Calculated properties

formula  space group  method  remark  alloy formation enthalpy from the Cm parent compounds Pt3S2Se4 and Pt3Te2Se4 [meV/atom]
Pt3TeSSe4  Cm  BEEF-vdW  doubtful: it relaxed to a cell whose proportions differ from the given one's by over 8%  3.363